Task: estimate the DFT-r2SCAN result for trigonal CeCuHSb (space group P3m1, no. 156).
Answer: electron DOS effective mass 8.3 m₀, effective density of states in the conduction band at 300 K 6e+20 cm⁻³, energy offset of the next same-spin conduction band 0.01 eV, m_h 2.0 m₀, m*_DOS,h 3.3 m₀ and effective density of states in the valence band at 300 K 1.5e+20 cm⁻³

Q: What does DFT-r2SCAN give for hexagonal Cd3NiY10 (space group P6_3/mmc, no. 194)?
A: The average QTAIM atomic volume of Y is 23.0 Å3, the average QTAIM atomic volume of Ni is 33.5 Å3 and the average QTAIM atomic volume of Cd is 39.2 Å3.

Q: What does DFT-r2SCAN give for orthorhombic Ag9Cu (space group Pmmm, no. 47)?
A: The ρλ along the worst axis is 9.42 ×10⁻¹⁶ Ω m².

Q: What does DFT-r2SCAN give for orthorhombic Au4GeIn3 (space group Pmm2, no. 25)?
A: The calculated VBM–CBM gap is 0.00 eV.

Q: What does r2SCAN+rVV10 give for hexagonal InTe (space group P6_3/mmc, no. 194)?
A: The imaginary part of the interband dielectric function at 0.5 eV is 11, the imaginary part of the interband dielectric function at 0.75 eV is 12, the imaginary part of the interband dielectric function at 1 eV is 9.2, the imaginary part of the interband dielectric function at 1.25 eV is 8.2, the imaginary part of the interband dielectric function at 1.5 eV is 10 and the imaginary part of the interband dielectric function at 2 eV is 8.2.

Q: What does DFT-r2SCAN give for YSnO2N (space group P63cm)?
A: The electric field gradient V_zz at Sn is 3.41 ×10²¹ V/m² and the Sn quadrupolar asymmetry parameter η_Q is 0.15.

Task: estimate the DFT-r2SCAN result for orthorhombic RuSiTi (space group Ima2, no. 46).
Answer: unscreened intraband plasma energy 2.01 eV, smallest eigenvalue of the unscreened plasma frequency tensor 1.34 eV, lowest bulk plasmon energy 22.28 eV, solar absorptance at zero transmittance 44 %, T_vis of a 10 nm film 14 % and energy width ΔE of the hyperbolic window 0.00 eV

Q: What does DFT-r2SCAN give for tetragonal Ca2GaP3Pt7 (space group I-4m2, no. 119)?
A: The d_NN(Pt–P) is 2.28 Å, the d_NN(Pt–Ga) is 2.80 Å, the nearest-neighbour spacing d(Pt–Pt) is 2.80 Å and the d_NN(Ca–P) is 3.02 Å.

Task: estimate the r2SCAN+rVV10 result for orthorhombic AsCrSe3 (space group Pnma, no. 62).
Answer: barycentre of the filled part of the Se 4p band referenced to the valence band edge E_v -3.01 eV

Q: What does DFT-r2SCAN give for hexagonal CoPd3 (space group P6_3/mmc, no. 194)?
A: The average QTAIM atomic volume of Co is 11.0 Å3 and the average QTAIM atomic volume of Pd is 15.3 Å3.

Task: estimate the DFT-r2SCAN result for orthorhombic BiPd5 (space group Cmme, no. 67).
Answer: Pd 4d projected DOS at the Fermi level (states/eV per Pd atom) 0.48, Bi 6s projected DOS at the Fermi level (states/eV per Bi atom) 0.17 and Bi 6p projected DOS at the Fermi level (states/eV per Bi atom) 0.39

Task: estimate the DFT-r2SCAN result for Ni3ZnB (space group P63/mmc).
Answer: C_abs/V of a small sphere in water (400–700 nm) 24 μm²/μm³ and C_abs/V of a small sphere in water (700–1350 nm) 4.9 μm²/μm³